{"formula": "Ba₂VS₄", "sg": "P2₁/m", "xc": "r2SCAN+U+rVV10 and HSE06", "ε∞": 5.21, "ionic dielectric constant": 6.85, "optical refractive index": 2.28, "birefringence magnitude": 0.123, "below-gap reflectance": 0.153, "high-frequency polarizability α∞ [Å³ per formula unit]": 26.5}
{"formula": "SrMnTi(PO₄)₃", "sg": "Cc", "xc": "HSE06 hybrid DFT", "ε∞": 3.20, "optical refractive index": 1.79, "birefringence magnitude": 0.055, "below-gap reflectance": 0.080, "high-frequency polarizability α∞ [Å³ per formula unit]": 23.7}